Q: What does PBE+D3 give for Ba2S3 (#109)?
A: The heat of formation is -1.78 eV atom⁻¹.